DFT results

formula; system; theory; net Bader charge of the reacting Ti atom at the TS [e]; net Bader charge of the reacting N atom at the TS [e]; net Bader charge of the reacting C atom at the TS [e]; net Bader charge of the reacting H atom at the TS [e]
bare TiN(100) surface; "reaction HBpin → C6H12BO2* + H* (by C-H scission, with the H going to the surface's N; HBpin = pinacolborane), surface cell area 1.16 nm²"; r2SCAN+rVV10; 1.87; -1.73; -0.36; 0.34